Computed values

According to r2SCAN meta-GGA, the MnSbSe2Br (010) surface in Pnma, #62 (7.9 Å film) (remark: not the ground state) has a highest spin magnetic moment among all atomic sites of 4.499 μB.